Simulation summary

monoclinic Na2WO2F4 [C2/m]
functional: vdW-DF2
remark: doubtful
electron effective mass: 6.49 m_e

tetragonal Cu2CaGeSe4 [I-42m]
functional: r²SCAN
electron effective mass: 0.18 m_e

monoclinic Cu2HgSiSe2Te2 [C2]
functional: HISS+SOC
electron effective mass: 0.12 m_e

tetragonal BaSrLa4Mg2O10 [I422]
functional: TASK
electron effective mass: 1.01 m_e